Computed values

[DFT-r2SCAN] K2Na2SeTe (P4mm): a-axis lattice constant = 4.890 Å, c-axis lattice parameter = 8.004 Å, calculated density = 2.870 g/cm^3, average nearest-neighbor distance = 3.129 Å
[BEEF-vdW] RuAg₃ (P-6m2, hexagonal) (remark: doubtful): enthalpy of formation = 0.3 eV atom⁻¹
[TM] ordered PbGe₀.₅Sn₀.₅ (R-3m, rhombohedral): mean density of states in a window of roughly ±0.2 eV centred on EF = 0.196 states/eV per atom
[DFT-PBEsol] AgSbS (C2/m): enthalpy of formation = 0.0 eV atom⁻¹
[HISS] B₂NP (R3m, rhombohedral): theoretical energy gap = 1.4 eV
[DFT-HSE06] BaRhInSn (R3m, rhombohedral): theoretical energy gap = 0.0 eV
[r2SCAN+rVV10] LaScIn2O6 (R-3), +1.6% uniaxial strain along [11-20]: strain energy = 2.163 meV atom⁻¹, σ_uniaxial (tensile > 0) = 2.899 GPa
[MS2] Pb₂C (I-4m2, tetragonal): theoretical energy gap = 0.0 eV
[optB88-vdW] AlInGa₄P₂As₄ (C222, orthorhombic): cell volume per atom = 23 A^3/atom
[DFT-HSE06] ordered BeSn₀.₅Ge₀.₅BiAs (C2, monoclinic) (remark: doubtful): theoretical energy gap = 0.2 eV
[DFT-PBEsol] MoAl₂ (Cmmm, orthorhombic): incompressibility = 151 GPa
[HISS+SOC] Ag2UO4 (I4/mmm): cell volume per atom = 15 A^3/atom
[r2SCAN+SOC] KGeSb (P6₃mc, hexagonal): hole effective mass (harmonic mean over directions) = 0.247 m_0
[DFT-HSE06] Rb₃AuI₄ (Cmmm, orthorhombic): theoretical energy gap = 3.4 eV
[vdW-DF-cx] Ga₅N₂As₂Sb (R3m, rhombohedral): cell volume per atom = 20 A^3/atom
[DFT-r2SCAN] MgLaPd2Ga (I-4m2): mean density of states in a window of roughly ±0.2 eV centred on EF = 0.536 states/eV per atom, isotropically averaged Drude plasma energy = 4.782 eV, free-carrier plasma energy in the ab plane = 5.124 eV, ωp ∥ c = 4.011 eV, ⟨ρλ⟩ (orientational average) = 13.01 10⁻¹⁶ Ω m², ρλ perpendicular to the c-axis = 11.20 10⁻¹⁶ Ω m²
[DFT-PBEsol] B2 MgLa: incompressibility = 37 GPa
[PET-OMat-S (machine-learned potential)] AlGaTe₃ (Cc, monoclinic), under biaxial strain of -1% in the (100) plane (remark: without LO-TO splitting): top zone-centre optical mode = 326 cm⁻¹
[AM05] Hf₂InN (P6₃/mmc, hexagonal): cell volume per atom = 16 A^3/atom
[DFT-HSE06] CsRbLi4Bi2 (Pmm2): me* = 0.16 m_0
[DFT-PBEsol] Nb₂Pd (Fmmm, orthorhombic), under biaxial strain of +0.5% in the (100) plane: mean density of states in a window of roughly ±0.2 eV centred on EF = 0.716 states/eV per atom, Fermi velocity averaged over the Fermi surface = 5.075 10⁵ m/s, strain energy = 0.406 meV atom⁻¹, half-trace of the in-plane stress tensor (compression negative) = 0.827 GPa
[DFT-HSE06] TaRuP (F-43m, cubic): theoretical lowest direct band-gap energy E_dir = 2.300 eV
[DFT-PBEsol] Rb2AgNbO4 (I-4): enthalpy of formation = -1.8 eV atom⁻¹
[PET-OMAD-S (machine-learned potential)] ordered Hf₁.₅Zr₀.₅ZnIn (I4mm, tetragonal): vt (polycrystal) = 2.124 km s⁻¹, Debye temperature (elastic) = 263.8 K